DFT results

Gd₂IrIn₈ in P4/mmm by r²SCAN -> largest atomic moment 7.19 μB, magnetisation 0.00 T, size of the spin polarisation at Fermi level 0.0 %, lead of parallel spins over the best other order -29 meV per magnetic atom